{"formula": "Al6PAs5", "sg": "Pm", "xc": "r2SCAN", "density ρ [g/cm³]": 3.498, "average nearest-neighbour interatomic distance [Å]": 2.428, "lattice parameter along the a axis [Å]": 6.907, "length of lattice vector b [Å]": 3.991, "lattice parameter c [Å]": 9.770, "∠(a, c) of the conventional cell [deg]": 90.03}
{"formula": "Au-Ag-Pd-In compound Au2Ag5PdIn2", "sg": "Pm", "xc": "PBEsol", "density ρ [g/cm³]": 12.03, "average nearest-neighbour interatomic distance [Å]": 2.811, "lattice parameter along the a axis [Å]": 5.102, "length of lattice vector b [Å]": 2.977, "lattice parameter c [Å]": 11.65, "∠(a, c) of the conventional cell [deg]": 97.99}